First-principles data

CdGa4Bi4S [R3m] / r2SCAN (remark: without LO-TO splitting) / top optical phonon: 310 cm⁻¹
V4PdSi5 [P4/mmm] / PET-MAD-S 1.6 (machine-learned potential) (remark: without LO-TO splitting) / top optical phonon: 350 cm⁻¹
Hg5SSeTe3 [R3m], [0001] axis strained uniaxially by -2% / PBEsol (remark: without LO-TO splitting) / top optical phonon: 243 cm⁻¹
Ta2Ti2GeSi [P4mm], [110]–[001] shear strain: +0.75% / PET-OMAD-S (machine-learned potential) (remark: without LO-TO splitting) / top optical phonon: 394 cm⁻¹
SrCaGe [F-43m] / HSE06 (remark: without LO-TO splitting) / top optical phonon: 160 cm⁻¹
Ni2AgGa [I4/mmm] / r2SCAN (remark: without LO-TO splitting) / top optical phonon: 248 cm⁻¹
TaWMoRu [F-43m] / PBEsol (remark: without LO-TO splitting) / top optical phonon: 236 cm⁻¹
ZrAgZn2 [F-43m] / HSE06 (remark: without LO-TO splitting) / top optical phonon: 199 cm⁻¹